Q: What does r2SCAN meta-GGA give for the (001) famatinite-type Cu3AsSe4 surface (half a plane of Cu termination above 2 Se)?
A: The work function φ is 4.9 eV.

Q: What does r2SCAN meta-GGA give for the (001) SnMnSb2O8 surface (Cmmm) (MnO2 termination above SbO2)?
A: The work function φ is 4.9 eV.

Q: What does r2SCAN meta-GGA give for the (011) surface of ScZr2Cu3Al3 (Amm2) (ending in Al over Cu and Sc)?
A: The work function φ is 4.4 eV.

Task: estimate the r2SCAN meta-GGA result for the (101) surface plane of CaPdPtGe2 (calcium palladium platinum germanide) (P4/nmm) (half a plane of Ca termination above PdGe).
Answer: work function φ 3.3 eV

Q: What does r2SCAN meta-GGA give for the (110) surface plane of La4Rh3 intermetallic (I-43d) (Rh termination above La)?
A: The work function φ is 2.7 eV.

Q: What does r2SCAN meta-GGA give for the (100) L12 GaFe3 surface (2 Fe termination above FeGa)?
A: The work function φ is 4.6 eV.

Task: estimate the r2SCAN meta-GGA result for the (001) surface of SrNiSn3 (I4mm) (ending in Ni over 2 Sn).
Answer: work function φ 4.5 eV

Q: What does r2SCAN meta-GGA give for the (0001) surface plane of Sc6NiTe2 (scandium nickel telluride) (P-62m) (Sc3Te2 termination above Sc3Ni)?
A: The work function φ is 3.4 eV.